Calculated properties

r2SCAN+D4 gives N substituting for O in Li2CuO2 (space group C2/m) (1 in 12) a computed width of the largest electronic gap close to EF of 1.369 eV and a computed energy separation between the highest filled and lowest empty states of 0.000 eV.